Computed values

crystal; functional; remark; D(0 K) [eV]
the gas-phase dissociation IrO(OH)2⁺ → Ir(OH)2⁺ + O; ωB97M-V//ωB97X-D3(BJ); "not checked against measurements; includes a large, rough spin-orbit shift"; 3.89
gas-phase dissociation Ru(CO)3(NMe3)⁺ → Ru(CO)2(NMe3) + CO⁺; ωB97M-V//ωB97X-D3(BJ); not checked against measurements; 9.43